HSE06 predicts that NaHS (I4/m) (-2.4% equibiaxial strain in (001)) has a calculated E_g^dir of 3.945 eV.